## ordered Mg$_{0.5}$Zn$_{0.5}$O in No. 115, ε$_{biax}$ = -1.2% in the (100) plane
RPBE results
E$_{strained}$ − E$_{unstrained}$: 2.744 meV/atom
direction-averaged in-plane stress σ$_{ip}$ (positive for tension): -2.336 GPa

## Fe3GaP in Pm-3m
GGA-PBE results
net magnetic moment μ: 1.2 μB/atom

## CdHgS2 in P-4m2
r2SCAN+D3(BJ) results
G$_{H}$: 15.08 GPa
Hill Young's modulus E$_{H}$: 41.85 GPa
c$_{11}$: 88.94 GPa
c$_{12}$: 41.43 GPa
c$_{13}$: 56.72 GPa

## GeScSb$_{3}$S$_{7}$ in No. 156, uniaxial strain ε = -3% along [0001]
GGA-PBEsol results
calculated energy gap: 0.5 eV

## HfW3Si3Ge in Pm
PET-OMat-S (machine-learned potential) results
lowest zone-center optical phonon frequency (negative if imaginary): 93.82 cm^-1

## Hg6S2SeTe3 in Cm
LDA results
formation energy: -0.2 eV atom⁻¹

## SnZn$_{3}$O$_{4}$ in No. 156
MACE-MPA-0 (machine-learned potential) results
remark: without LO-TO splitting
highest Γ-point phonon frequency: 543 cm^-1

## RhCo in No. 123
MACE-MPA-0 (machine-learned potential) results
mean atomic volume: 13 Å^3/atom

## Sb$_{2}$Te$_{3}$, two-dimensional crystal, uniaxially strained in-plane by +4%, normal to a shortest lattice vector, remaining dimensions unchanged
HSE06@PBE results
electron affinity χ: 3.9 eV

## RuAl$_{2}$ in No. 164
GGA-PBE results
remark: doubtful: differences from other cells or methods may come from unequal k-meshes, smearings or other settings; without LO-TO splitting
highest Γ-point phonon frequency: 339 cm^-1

## CdZn$_{2}$O$_{3}$ in No. 156
GGA-PBE results
mean atomic volume: 14 Å^3/atom

## 21R-SiC in R3m, +4.5% shear strain between [11-20] and [1-100]
Tersoff (force field) results
E$_{strained}$ − E$_{unstrained}$: 11.81 meV/atom
shear stress τ: 8.093 GPa

## TiSe$_{2}$O$_{6}$ in No. 14, ε$_{biax}$ = -0.8% in the (001) plane
GGA-PBEsol results
maximum first-shell bond length around oxygen: 1.919 Å

## CuPt-ordered In$_{0.5}$Ga$_{0.5}$As in No. 160
LDA results
G$_{H}$: 33.83 GPa
Hill Young's modulus E$_{H}$: 86.64 GPa
c$_{11}$: 114.4 GPa
c$_{12}$: 43.39 GPa
c$_{13}$: 36.62 GPa
c$_{33}$: 129.9 GPa

## CoPdSi in No. 189, spin polarization neglected
LDA results
mean atomic volume: 12 Å^3/atom

## ScTaCl$_{8}$ in No. 3, [010], [100] shear strain component = +6.75%
PBE+D3(BJ) results
remark: doubtful
hole effective mass (harmonic mean over directions): 2.151 m_0